{"compound": "amorphous InGaZnO4 (cooled at 270 K/ps)", "system": "O atom (bonded to 1 In, 1 Ga and 1 Zn; 2.75 Å from the defect) at interstitial H (charge -1; as H on metal; nearest metals Ga at 1.5 Å, Zn at 2.5 Å, In at 2.6 Å, Zn at 2.9 Å and In at 3.3 Å)", "method": "r2SCAN meta-GGA", "remark": "not checked against measurements; a learned potential made the glass; usually not the lowest form at this charge; without the cell's charged background, about 0.2 eV higher per unit of positive charge; with the core hole its sign may differ", "initial-state O 1s core-level binding energy shift relative to the O average in the defect-free film [eV]": -0.24, "initial-state O 1s core-level binding energy shift relative to the same atom in the defect-free structure [eV]": 0.10}